1. H_i defect in amorphous In-Sn-Zn oxide, cation ratio In:Sn:Zn = 1:1:1: HSE06 (relaxed in HSE06) (remark: a learned potential made the glass; not checked against measurements; leaves out levels buried in the valence band; some of its traps are shallow in r2SCAN, and may ionise in a larger cell) standard deviation over sites of the filled Kohn-Sham defect level (charge -1, as a hydroxyl beside two trapped electrons) 0.31 eV
2. single H substituting for one O in amorphous In–Sn oxide of composition In:Sn = 9:1: DFT-HSE06 (remark: a learned potential made the glass; not checked against measurements; leaves out levels buried in the valence band; some of its traps are shallow in r2SCAN, and may ionise in a larger cell) standard deviation over sites of the filled Kohn-Sham defect level (charge -1) 0.28 eV
3. H_O (one H on an O site) in amorphous Al-Sn-Zn oxide with Al:Sn:Zn = 1:2:4: HISS (remark: a learned potential made the glass; not checked against measurements; leaves out levels buried in the valence band; some of its traps are shallow in r2SCAN, and may ionise in a larger cell) standard deviation over sites of the filled Kohn-Sham defect level (charge -1) 0.28 eV